Computed values

With harmonic transition-state theory on rev-vdW-DF2, we obtain for the reaction cyclo[C(CH3)(SiI)CHCHCHCH]* → (MeCp)* + SiI* on Si-terminated ZrSi2(021) (axes c < a < b) (remark: this method missed its lab check on barriers) a log10 of the forward rate constant in s⁻¹ (200 °C) of 11.8, a log10 of the forward rate constant in s⁻¹ (300 °C) of 12.2, a log10 of the forward rate constant in s⁻¹ (400 °C) of 12.5 and a log10 of the backward rate constant in s⁻¹ (300 °C, per site at unit coverages) of 4.0. With transition-state theory on ωB97M(2)//PBE0-D3(BJ), we obtain for the gas-phase reaction ZrF4 + H2S → ZrF3(SH) + HF (remark: not checked against measurements; the saddle lies below the separated products; the barrier from the reactants' complex may be much higher) a log10 of the rate per molecule in s⁻¹ under 100 Pa of the co-reactant (200 °C) of -3.2, a log10 of the rate per molecule in s⁻¹ under 100 Pa of the co-reactant (300 °C) of -2.1 and a log10 of the rate per molecule in s⁻¹ under 100 Pa of the co-reactant (400 °C) of -1.3. With RPBE//PBE0-D3(BJ), we obtain for the gas-phase reaction Pt(CH3)3Cp → Pt(CH3)2 + cyclo[CH(CH3)CHCHCHCH] (remark: the same calculation in ωB97M-V missed its lab check on main-group barriers) an activation enthalpy at 298 K (one step) of 175.6 kJ/mol. With CCSD(T)-corrected RPA+rSE//r2SCAN+rVV10, we obtain for AlMe3 adsorbed on β-Si3N4(0001) with 6.0 F and 6.0 NH per nm² (molecular adsorption, coverage 0.67 nm⁻²) (remark: not checked against measurements; counts from the monomer, though the vapour can be largely dimers; at best metastable, as a reacted form is lower in r2SCAN+rVV10) an adsorption energy (negative if bound) of -0.64 eV. With RPBE, we obtain for Al diffusion along the coincidence interface of Cu(111) with Ta-terminated WC-type TaN(0001) (matched at 4:3 surface cells, rotated by 30°, TaN strained by -0.6% and -0.6%) (remark: the same calculation in r2SCAN missed its lab check; an idealized interface) an activation energy including any defect formation (along [-101]) of 0.88 eV and an activation energy including any defect formation (along [1-21]) of 0.88 eV. With GGA-PBEsol, we obtain for polar orthorhombic ZrO<sub>2</sub> (space group 29) with cation-site Dy at 6.25% and compensating O vacancies on 1.56% of the O sublattice (all stresses relaxed to zero, one SQS model Zr<sub>30</sub>Dy<sub>2</sub>O<sub>63</sub>, homogeneous (not domain-wall) switching with polar and spacer layers swapped) (remark: the same calculation in r2SCAN+rVV10 missed its lab check; real films switch at far lower fields) an intrinsic coercive field from the path's steepest slope (forward) of 7.8 MV/cm and an intrinsic coercive field from the path's steepest slope (backward) of 5.6 MV/cm. Calculations on a proton bonded to O at the 180° domain wall on (100) in polar orthorhombic (Pca2₁) Hf<sub>0.5</sub>Zr<sub>0.5</sub>O<sub>2</sub> (with the tetragonal pattern reversed and the polar layers in register, cations ordered in planes that alternate along c, charge +1, defect at (0.25, 0.75, 0.25) of the non-polar parent's cell, 3-fold O site, one defect per 51 Å² of wall, wall moving with oxygen crossing the cation plane) with PBEsol on r2SCAN+rVV10 geometries (remark: not checked against measurements) yield a barrier for the same area of wall without the defect of 0.116 eV. Calculations on a free-standing (001) slab of polar orthorhombic (Pca21) ZrO<sub>2</sub> with 12 cation layers (polarized along c, with OH⁻ and H⁺ bound to the positive and negative surfaces respectively, each at a coverage of 1 per 27 Å²) with r2SCAN+rVV10 (remark: not checked against measurements) yield a change from the bulk in the spacing between cation layers 1 and 2 (counted from the polarization's positive face) of -3.9 %, a change from the bulk in the spacing between cation layers 2 and 3 (counted from the polarization's positive face) of -0.6 %, a change from the bulk in the spacing between cation layers 3 and 4 (counted from the polarization's positive face) of -0.5 %, a change from the bulk in the spacing between cation layers 4 and 5 (counted from the polarization's positive face) of -0.1 %, a change from the bulk in the spacing between cation layers 5 and 6 (counted from the polarization's positive face) of -0.1 % and a change from the bulk in the spacing between cation layers 6 and 7 (counted from the polarization's positive face) of -0.1 %.